Computed values

compound; system; method; remark; result
α-cristobalite SiO2(101) surface with 4.9 single silanol groups per nm²; "surface O atom (bonded to Si, and to Hf of the adsorbate; 0.2 Å above the adsorbate-free surface's top heavy atom) beside the adsorbed product of the step O-Hf(MeCp)2(OMe)* + H2S → O-Hf(MeCp)2(SH)* + MeOH (earlier: Hf(MeCp)2Me(OMe) binds at O-H and loses Me as CH4), coverage 0.61 per nm²"; r²SCAN ΔSCF on r²SCAN+rVV10 geometries; "its lab check passed, but had no case like this; the product may have lower forms"; "O 1s XPS binding energy referred to the vacuum level of the surface before adsorption and calibrated to a single measured peak 536.39 eV; O 1s CLS relative to the substrate component -1.58 eV; O 1s CLS in the initial-state approximation, relative to the substrate peak -0.76 eV; relaxation contribution to the O 1s chemical shift with respect to the substrate peak -0.82 eV"
non-crystalline InGaZnO4; "In atom (bonded to 6 O; 3.13 Å from the defect) at an O vacancy holding two H (charge 0; as two H on metals; the missing O was bonded to 2 Ga and 1 Zn; nearest metals Ga at 1.7 Å, Ga at 1.9 Å, Zn at 2.0 Å, Zn at 3.8 Å and In at 3.9 Å)"; r²SCAN; "not checked against measurements; a learned potential made the glass; with the core hole its sign may differ"; "initial-state In 1s core-level binding energy shift relative to the In average in the defect-free film -0.08 eV; initial-state chemical shift of the In 1s XPS binding energy from the same atom's defect-free value 0.08 eV"
In-Ga-Zn oxide (amorphous, 1:1:2 metal atomic ratio); "In atom (bonded to 5 O; 3.11 Å from the defect) at an O vacancy (charge 0; the missing O was bonded to 2 Ga and 1 Zn; nearest metals Ga at 1.4 Å, Ga at 1.4 Å, Zn at 2.1 Å, In at 3.1 Å and Zn at 3.2 Å)"; LAK on r²SCAN geometries; "such values missed their lab check, which had only other elements; a learned potential made the glass"; ¹¹⁵In NQCC (C_Q) -303 MHz
[Sb(OH)3](aq) + C2H8O7P2(aq) = [Sb(C2H6O7P2)(OH)(H2O)](aq) + H2O; ligand, in any protonation state: 1-hydroxyethane-1,1-diphosphonate; PBE0-D3(BJ)/SMD//B3LYP-D4 with no outer waters; not checked against measurements, and ωB97M-V/SMD's mean absolute error on binding constants is 8.1 log units; decadic logarithm of K_eq at 25 °C 6.8